Sr2AlRhO6 (space group Fm-3m) by r²SCAN -> density 5.87 g/cc, signed distance to the hull of all other phases (positive above) -22 meV atom⁻¹, atomization energy per atom 5.38 eV per atom, total density of states (TDOS) at E_F 0.28 per eV per atom
NaVCl2F4 (space group C2/m) by r²SCAN -> density 2.21 g/cc, signed distance to the hull of all other phases (positive above) 29 meV atom⁻¹, atomization energy per atom 3.95 eV per atom
BiU2N2 (space group I4/mmm) by PBE -> density 12.33 g/cc, signed distance to the hull of all other phases (positive above) -73 meV atom⁻¹, atomization energy per atom 6.23 eV per atom, total density of states (TDOS) at E_F 1.54 per eV per atom
TmScS2 (space group P-3m1) by PBE -> density 5.97 g/cc, total density of states (TDOS) at E_F 0.62 per eV per atom
Ti2TcGa (space group F-43m) by r²SCAN -> density 7.29 g/cc, signed distance to the hull of all other phases (positive above) 240 meV atom⁻¹, atomization energy per atom 5.00 eV per atom
Bi2Hf5S13 (space group C2/m) by r2SCAN+rVV10 -> density 5.96 g/cc, signed distance to the hull of all other phases (positive above) 106 meV atom⁻¹, atomization energy per atom 5.29 eV per atom
BaBi3 (space group Pm-3m) by r2SCAN+rVV10 -> density 9.52 g/cc, signed distance to the hull of all other phases (positive above) 47 meV atom⁻¹, atomization energy per atom 3.03 eV per atom, total density of states (TDOS) at E_F 0.51 per eV per atom
LiSrP (space group P6_3/mmc) by r²SCAN -> density 3.13 g/cc, signed distance to the hull of all other phases (positive above) -69 meV atom⁻¹, atomization energy per atom 3.41 eV per atom